Calculated properties

V0.5Mn0.5O2 (space group Pnma, No. 62), random mixed crystal by r2SCAN+U -> volume per atom 10.4 Å³/atom
CuGa3As2Te2 (space group P-4m2), interstitial H, in the growth that favours it most by r2SCAN+rVV10 with HSE06 band edges -> defect formation enthalpy with the Fermi energy at midgap 1.92 eV
(100) RbPrTe4 surface (space group P4/nbm, No. 125), top layer 2 Te, then RbPr by r2SCAN+rVV10 (remark: 4f levels left out) -> half the trace of the surface stress tensor (tensile positive) 0.6 N/m
stannite-type Cu2CdSnSe4, cadmium antisite on the copper site (CdCu), growth conditions most conducive to defect formation by r2SCAN with HSE06 band edges (remark: further charges may be stable) -> defect formation enthalpy with the Fermi energy at midgap 0.12 eV
(100) SrSn(PO4)2 surface (space group C2/c, No. 15), top layer half a layer of Sr, then O, from the bulk band edges by r²SCAN -> ionisation energy 4.92 eV
AgGaS2 (space group Pna2_1, No. 33), gallium-site magnesium (MgGa), growth conditions most conducive to defect formation by r2SCAN with HSE06 band edges -> defect formation enthalpy with the Fermi energy at midgap 0.20 eV
(001) Ba10Cu5O17 surface (space group P-1, No. 2), top layer half a layer of Cu, then O and BaO by r²SCAN -> half the trace of the surface stress tensor (tensile positive) 0.2 N/m
4H-SiC, boron–scandium complex (BC–ScSi) by HSE06 (remark: B_C–Sc_Si can rearrange into a lower defect) -> binding energy E_b for Fermi level in the middle of the gap (positive means attraction) -0.34 eV, binding energy E_b for Fermi level at the conduction band minimum (positive means attraction) -1.16 eV, binding energy E_b for neutral pair from neutral constituents (positive means attraction) 1.50 eV
MnFe4B2P (space group I4/mcm), (001) surface, ending in P over 2 Fe and, on the other side, ending in 2 Fe over MnB2 by r²SCAN -> average surface energy 2.07 J/m², mean direction-averaged surface stress (tensile positive) 1.1 N/m
ilmenite-type ZnTiO3 (space group R-3), (0001) surface, ending in Zn over 3 O, from the bulk band edges by r²SCAN -> ionisation energy 6.55 eV
Na2HfSi2O7 (space group P-1, No. 2), oxygen-site nitrogen (NO), on the 2i (0.22, 0.61, 0.83) site by r2SCAN with HSE06 band edges (remark: further charges may be stable) -> PL band width W(300 K) for electron capture by the 0 state 0.85 eV
(011) ZrSnF6 surface (space group P2/c, No. 13), top layer F (out of ZrF), then F, F, Zr (out of ZrF) and SnF by r2SCAN+rVV10 -> empty surface state depth below E_C 0.11 eV, half the trace of the surface stress tensor (tensile positive) 0.3 N/m